DFT results

Crystal, System, Functional, Remark, Result
amorphous oxide of Ga and Zn in the atomic ratio 2:1, metal with the most spin at an O vacancy holding one H (charge 0; with one electron trapped on metals), DFT-r2SCAN, not checked against measurements; a learned potential made the glass; this method's Ga and In couplings were 30 to 70% too small in two measured radicals; the isotropic part lacks core polarization; such forms are almost never the stable ones; some sites may ionize in a larger cell; some sites aren't minima in HSE06, "⟨A_iso(⁶⁹Ga)⟩ over 25 sites where that is Ga 2529 MHz; lowest ⁶⁹Ga Fermi-contact hyperfine coupling across 25 sites where that is Ga 1029 MHz; isotropic ⁶⁹Ga hyperfine coupling, highest of 25 sites where that is Ga 4060 MHz; 1σ scatter of the gallium-69 isotropic hyperfine interaction over 25 sites where that metal is Ga 891 MHz"
amorphous Ga2O3, "Ga atom (neighbours O at 1.89, 1.92, 2.09 and 2.09 Å; nearest metal Ga at 3.05 Å; 1.76 Å from the defect) with the most spin in its sphere at an O vacancy with one H 2.5 Å away (charge 0; as H on metal; the missing O was bonded to 3 Ga; the metals nearest to the vacant site are Ga at 1.8 Å, Ga at 1.8 Å, Ga at 2.5 Å, Ga at 3.1 Å and Ga at 3.4 Å)", LAK on r2SCAN geometries, not checked against measurements; a learned potential made the glass; the isotropic part lacks core polarization; this form is never the stable one in HSE06, ⁶⁹Ga isotropic HFC constant 2729 MHz; smallest-magnitude principal component of the ⁶⁹Ga HFC tensor 2663 MHz; principal ⁶⁹Ga hyperfine coupling constant of intermediate magnitude 2668 MHz; largest-magnitude principal component of the gallium-69 hyperfine interaction 2855 MHz